Simulation summary

Compound; Symmetry; Method; Result; observed
tetragonal Hg4CdS5; I-4m2; DFT-PBEsol; "C44 24.52 GPa; Poisson's ratio (Voigt–Reuss–Hill average) 0.378; aggregate compressional wave velocity VP 3.402 km s⁻¹; S-wave velocity of the polycrystalline material 1.506 km s⁻¹; Debye temperature from elastic constants 172.5 K"; -
wurtzite aluminum antimonide; -; MACE-MPA-0 (machine-learned potential); "C44 22.46 GPa; Poisson's ratio (Voigt–Reuss–Hill average) 0.297; empirical Vickers hardness estimate 3.664 GPa; aggregate compressional wave velocity VP 4.510 km s⁻¹; S-wave velocity of the polycrystalline material 2.425 km s⁻¹; Debye temperature from elastic constants 259.6 K"; AlSb (F-43m): Poisson's ratio = 0.26 (polycrystal, 298 K), Knoop hardness = 4 GPa, longitudinal speed of sound = 4.91 km/s, transverse speed of sound = 2.84 km/s, Debye temperature = 292 K (referred to 0 K)
rhombohedral AlYN2; R-3m; PET-OMat-S (machine-learned potential); "C44 94.46 GPa; Poisson's ratio (Voigt–Reuss–Hill average) 0.303; aggregate compressional wave velocity VP 7.414 km s⁻¹; S-wave velocity of the polycrystalline material 3.939 km s⁻¹; Debye temperature from elastic constants 579.8 K"; -
ScGaAlN3; P3m1; MACE-MPA-0 (machine-learned potential); "C44 97.46 GPa; Poisson's ratio (Voigt–Reuss–Hill average) 0.285; aggregate compressional wave velocity VP 8.575 km s⁻¹; S-wave velocity of the polycrystalline material 4.705 km s⁻¹; Debye temperature from elastic constants 726.3 K"; -